DFT results

HSE06 run on HfPb2 (space group Cmcm) finished: N(E) within ~0.2 eV of EF = 0.299 states/eV per atom, G_Hill = 29.73 GPa, polycrystalline Young's modulus (Hill) = 79.39 GPa, VRH Poisson's ratio = 0.335, polycrystalline longitudinal sound velocity = 3.018 km/s, transverse sound velocity vt of the polycrystalline aggregate = 1.503 km/s
LDA run on MgPdAu6 (space group I4/mmm) finished: N(E) within ~0.2 eV of EF = 0.310 states/eV per atom
optB88-vdW run on Ag2Pt3Zn (space group P4/mmm) finished: N(E) within ~0.2 eV of EF = 0.428 states/eV per atom
LDA run on ZrCoNiSi2 (space group I-4m2), +1% uniaxial strain along [001] finished: N(E) within ~0.2 eV of EF = 0.693 states/eV per atom, spin polarization around the Fermi energy = 4.96 %, largest atomic spin magnetic moment = 0.452 μ_B
MGGAC run on W3TiN4 (space group P3m1) finished: N(E) within ~0.2 eV of EF = 0.458 states/eV per atom
r2SCAN-L run on AgAuS2 (space group C2/m), +2% uniaxial deformation along [100] finished: N(E) within ~0.2 eV of EF = 0.093 states/eV per atom
optB88-vdW run on Ta2ZrWC3 (space group R3m) finished: N(E) within ~0.2 eV of EF = 0.428 states/eV per atom
TASK run on CuGeP2 (space group I-42d) finished: N(E) within ~0.2 eV of EF = 0.476 states/eV per atom
HSE12 run on Sc3GeSe2 (space group Immm), -3% uniaxial deformation along [100] finished: N(E) within ~0.2 eV of EF = 0.239 states/eV per atom, E_strain = 7.979 meV per atom, uniaxial stress (tension positive) = -4.109 GPa
WC run on Ti3TaZn2 (space group P-3m1) finished: N(E) within ~0.2 eV of EF = 1.252 states/eV per atom
BEEF-vdW run on Pt4Pd3In (space group I4/mmm) finished: N(E) within ~0.2 eV of EF = 1.336 states/eV per atom
WC run on SrAuIn2Ge (space group I4mm) finished: N(E) within ~0.2 eV of EF = 0.273 states/eV per atom